| crystal | theory | remark | reaction enthalpy at 298 K [eV] |
|---|---|---|---|
| reaction 5 AlH3(N(CH3)3)(g) + Ni(CH2CHCH2)2(g) → NiAl3(s) + 2 AlH2(CH2CHCH2)(g) + 5 N(CH3)3(g) + 11/2 H2(g) | ωB97M-V with measured sublimation enthalpies and rev-vdW-DF2's formation energy of the solid | this method missed its lab check | -0.77 |